{"formula": "indium gallium zinc oxide (InGaZnO₄)", "sg": "P2/m", "case": "S_O defect, Cs-symmetry configuration with q = 0, row-wise Ga–Zn order", "xc": "HSE06 at r2SCAN's lattice", "remark": "the structure may be metastable in r2SCAN", "d(S–Ga) at the defect [Å]": 2.227}